According to r2SCAN, Mn2 Na1 O6 Sc1 (Pmmn) has a volume of 9.7 Å³/atom.

At the r2SCAN level, Au1 Bi1 Li2 (F$\bar{4}$3m) shows a bulk modulus of 53 GPa.